Cs$_{18}$Cu$_{5}$O$_{6}$Te$_{6}$ in P$\bar{1}$, No. 2 by DFT (r2SCAN) -> formation energy -1.15 eV per atom
HF in Cmcm, No. 63 by r²SCAN+rVV10 -> mass density 2.00 g/cm³, formation energy ΔE$_{cp}$ relative to the most competing phases 46 meV atom⁻¹, cohesive energy (E$_{coh}$) 3.24 eV per atom [measured: density 1.663 g/cm³ (orthorhombic, 148 K)]